Compound & Space group & System & Functional & Result \\
\hline
calcium fluorotitanate & Fm-3m & - & r2SCAN+SOC & CB spin-splitting coefficient α 0.00 eV Å \\
La2NiCoO6 & P21/c & - & r2SCAN+U & effective density of states in the valence band at room temperature 2.7e+19 cm^-3; VB1–VB2 splitting in the spin channel of the VBM 0.00 eV; energy separation between the spin-up and spin-down valence-band maxima 0.57 eV \\
CoTiSe4 & P2/m & - & r2SCAN+rVV10 & dNN(Co–Se) 2.40 Å; dNN(Ti–Se) 2.50 Å \\
NbCoP2 & Pnma & - & DFT-r2SCAN & average partial charge on niobium by Bader partitioning 1.35 e; average partial charge on cobalt by Bader partitioning 0.10 e; average partial charge on phosphorus by Bader partitioning -0.73 e \\
Mg2CoRuAs2 & Ibam & 99Ru Mössbauer effect & DFT-r2SCAN & Ru Mössbauer isomer shift with respect to ruthenium metal -0.55 mm/s; Ru quadrupole coupling constant -0.20 mm/s; electric field gradient Vzz at Ru -2.61 ×10²¹ V/m²; (Vxx − Vyy)/Vzz at the Ru site 0.53 \\
KPr(SO4)2 & P-1 & - & DFT-r2SCAN & bulk modulus B0 50 GPa \\
Sc5W2C7 & Cmmm & - & DFT-r2SCAN & calculated electronic band gap Eg with SOC included 0.00 eV \\
Cu5SiSb & P4/mmm & - & DFT-r2SCAN & V/N 14.1 A^3/atom \\
C2H10F7N2Ta & C2/c & - & r2SCAN+rVV10 & elastic stiffness C44 6.7 GPa; elastic stiffness C55 20.1 GPa; elastic stiffness C66 5.1 GPa; elastic stiffness C15 -3.9 GPa; elastic stiffness C25 13.0 GPa; elastic stiffness C35 10.3 GPa \\
YMg3Pd4 & P4/mmm & - & DFT-r2SCAN & modulus of rigidity (G) 34.2 GPa; Young's modulus 92.0 GPa; Poisson ratio 0.35; ρ 7.05 g/cc; incompressibility K 99.0 GPa; universal elastic anisotropy index 1.3 \\
YFe & Pnma & - & DFT-r2SCAN & average Bader volume per Y atom 18.3 Å³; average Bader volume per Fe atom 25.9 Å³ \\
La5MgCu4 & P4/mmm & - & DFT-r2SCAN & V/N 25.7 A^3/atom \\
KCuZrCl6 & P-31c & - & r2SCAN+rVV10 & V/N 27.1 A^3/atom \\
Nd5As4O12Cl3 & P2/c & - & DFT-r2SCAN & bulk-to-shear modulus ratio 1.90; longitudinal speed of sound 4.75 km s⁻¹; transverse sound velocity 2.64 km s⁻¹; mean acoustic wave velocity 2.94 km s⁻¹; TD 345 K; κL,min 0.87 W m-1 K-1 \\
La2CuSnS5 & Cmc21 & - & DFT-r2SCAN & intraband plasma frequency 2.14 eV; vF,rms 3.64 ×10⁵ m/s; ρλ 41.8 ×10⁻¹⁶ Ω m²; ωp,min 1.65 eV; highest plasma frequency ωp in any direction 2.47 eV; electrical resistivity times electron mean free path (ρ·λ) for transport along the best axis 32.5 ×10⁻¹⁶ Ω m² \\
RhNbO4 & P2/c & - & DFT-r2SCAN & elastic stiffness C11 252 GPa; elastic stiffness C12 198 GPa; elastic stiffness C13 183 GPa; elastic stiffness C22 343 GPa; elastic stiffness C23 180 GPa; elastic stiffness C33 392 GPa \\